* amorphous InGaZnO4 (cooled at 270 K/ps), O atom (bonded to 1 In, 1 Ga and 1 Zn; 3.56 Å from the defect) at interstitial H (charge -1; as a hydroxyl; nearest metals Ga at 2.4 Å, In at 2.6 Å, In at 2.6 Å, Zn at 3.0 Å and Ga at 3.2 Å): r²SCAN (remark: not checked against measurements; a learned potential made the glass; it may ionize in a larger cell; metals trap two of the electrons, and in HSE06 such forms are almost never as stable as charge +1; includes a lasting rearrangement of the glass; without the cell's charged background, about 0.2 eV higher per unit of positive charge; with the core hole its sign may differ) initial-state O 1s core-level shift (CLS) from the mean O binding energy in the defect-free film -0.38 eV, change in the atom's initial-state O 1s binding energy on introducing the defect -0.23 eV